Simulation summary

Q: What does PBEsol+U+V (U and V by linear response) give for Cu3ZnV4O14 (space group P1, #1) (element: Cu)?
A: The PBEsol+U+V max. site moment is 0.75 μ_B.

Q: What does PBEsol+U+V (U and V by linear response) give for Ni2V4O9 (space group Cc, #9) (element: V)?
A: The PBEsol+U+V max. site moment is 1.67 μ_B.

Task: estimate the PBEsol+U+V (U and V by linear response) result for perovskite YVO3 (space group Pnma, #62) (element: V).
Answer: PBEsol+U+V max. site moment 1.54 μ_B

Q: What does PBEsol+U+V (U and V by linear response) give for α-bismuth ferrite (element: Fe)?
A: The PBEsol+U+V max. site moment is 3.84 μ_B.

Q: What does PBEsol+U+V (U and V by linear response) give for FeV2O6 (space group C2/c, #15) (element: Fe)?
A: The PBEsol+U+V max. site moment is 3.43 μ_B.